Calculated properties

Task: estimate the LDA result for the (10$\bar{1}$0) face of Ni$_2$CuIn$_2$ (space group No. 164) (7.1 Å slab) (remark: doubtful).
Answer: density of states within about 0.2 eV of the Fermi energy 0.578 states/eV per atom

Task: estimate the LDA result for the (100) surface of CeAgAs2 (space group P4/nmm) (4.0 Å film).
Answer: density of states within about 0.2 eV of the Fermi energy 2.200 states/eV per atom, spin polarisation in the vicinity of the Fermi level 85.98 % and maximum spin magnetic moment on a single atom 0.593 μB

Q: What does r2SCAN give for the (110) surface of VPt4Pd2 (space group C2/m) (10.5 Å film)?
A: The density of states within about 0.2 eV of the Fermi energy is 0.817 states/eV per atom.

Task: estimate the LDA result for Y$_3$ZnGa$_3$Ge$_2$ (space group No. 189).
Answer: density of states within about 0.2 eV of the Fermi energy 0.359 states/eV per atom

Q: What does PBEsol give for U$_2$Ir$_2$Sn (space group No. 127)?
A: The density of states within about 0.2 eV of the Fermi energy is 2.059 states/eV per atom, the spin polarisation in the vicinity of the Fermi level is 64.04 % and the maximum spin magnetic moment on a single atom is 0.867 μB.

Q: What does PBEsol give for the (10$\bar{1}$0) face of Zr$_2$Ni$_4$GaSb (space group No. 164) (3.6 Å slab)?
A: The density of states within about 0.2 eV of the Fermi energy is 0.886 states/eV per atom.

Q: What does HSE06 give for the (100) surface of MgPt5Al2 (space group I4/mmm) (6.0 Å film) (remark: doubtful)?
A: The density of states within about 0.2 eV of the Fermi energy is 0.367 states/eV per atom.

Q: What does r2SCAN+SOC give for BaBi$_3$ (space group No. 221)?
A: The density of states within about 0.2 eV of the Fermi energy is 0.634 states/eV per atom.